Simulation summary

MoH2Cp2 adsorbed on Mo(110) precovered with 4.6 H per nm² (1.75 nm² surface supercell) was studied in rev-vdW-DF2, where its shortest bond from adsorbate Mo to surface Mo equals 2.69 Å, its shortest bond from adsorbate C to surface Mo equals 2.18 Å, its shortest bond from adsorbate H to surface Mo equals 1.91 Å, its longest C-C bond length within the adsorbate equals 1.50 Å, its longest Mo-C bond length within the adsorbate equals 2.41 Å and its longest Mo-H bond length within the adsorbate equals 2.08 Å.